BeZn₃Te₄ (#121) by r2SCAN+rVV10 -> bulk modulus K 54 GPa
Hf₄CN (#109) by DFT (r2SCAN) -> bulk modulus K 194 GPa